Simulation summary

With r²SCAN0, we obtain for tetragonal MnBiO$_{4}$ (manganese bismuth oxide) (I4$_{1}$/amd) (spins up-up-down-down) a largest spin moment on one atom of 1.979 μB and an energy relative to the parallel start of -0.213 meV per Mn atom. Calculations on monoclinic TiV$_{3}$SSe$_{7}$ (Pm) with HSE06+D3(BJ) yield a largest spin moment on one atom of 1.310 μB. With r²SCAN, we obtain for rhombohedral CsOsF$_{6}$ (cesium osmium fluoride) (R-3m) (-0.5% uniaxial strain along [1-100]) a largest spin moment on one atom of 2.286 μB, an energy relative to the unstrained cell of 0.146 meV/atom and a uniaxial stress, positive in tension of -0.170 GPa. With PBEsol+U+SOC, we obtain for rhombohedral RbPrS$_{2}$ (rubidium praseodymium sulfide) (R-3m) a largest spin moment on one atom of 1.863 μB and a largest orbital moment on one atom, in size of 1.117 μB.